Calculated properties

Q: What does HSE06 give for the point defect Sb(Pb) (site 5 of 5) in monoclinic Pb5Se2Sn2Te5 (Cm) (1 out of 15)?
A: The ΔE_sub is 1.5 eV.

Task: estimate the HSE06 result for the point defect Ga(Ge) in orthorhombic Ba4GeP (Fddd) (1 out of 4) (remark: doubtful: it includes the strain energy of another functional's geometry).
Answer: ΔE_sub 1.1 eV

Q: What does r2SCAN give for the point defect Pd(Rh) (next to 8 In and 6 Rh) in tetragonal AuIn4Rh5 (P4/mmm) (1 out of 20)?
A: The ΔE_sub is 0.0 eV.

Task: estimate the HSE06 result for the point defect Hf(Zr) (next to 2 In and 10 Zr) in hexagonal InZr5 (P-62m) (1 out of 30).
Answer: ΔE_sub 0.1 eV